Calculated properties

α-cristobalite SiO2(101) with 4.9 single silanols per nm², reaction O-AlCl2* + H2 → O-AlHCl* + HCl (co-reactant's ligand exchange; following O-H* + AlCl3 → O-AlCl2* + HCl; the grafted Al is bonded to one O and one OH of the surface), 1.63 nm² cell by HSE06-D3(BJ)//r²SCAN+rVV10 (remark: not checked against measurements) → adsorption energy prior to reaction (negative values indicate binding) -0.12 eV, final-state energy with the by-product desorbed, referenced to the isolated reactants 1.56 eV, energy change on going from infinitely separated reactants to surface-bound products, before any desorb 1.18 eV, volatile by-product desorption energy 0.39 eV
otherwise H-passivated Si(001)-2×1 surface with rebonded SB steps, reaction B2H6(g) → BH3* + BH3(g) (dissociative adsorption) at two neighbouring rebonded atoms at a step's foot (bare Si and bare Si), slab model with a 4.73 nm² lateral cell by rev-vdW-DF2//r²SCAN+rVV10 (remark: not checked against measurements) → adsorption energy prior to reaction, negative for binding -0.26 eV
β-Si3N4(0001) with 6.0 NH2 and 6.0 NH per nm², etch step (*N)SiF3 + Cl2(g) → *NCl + SiClF3(g) (Cl2 breaking the last Si-N back bond; once the site has reacted with 2 HF; the site also has a dative bond), 1.50 nm² cell by HSE06-D3(BJ)//r²SCAN+rVV10 (remark: not checked against measurements; the reference surface relaxed to a lower form) → pre-reaction adsorption energy (negative = favorable) -0.38 eV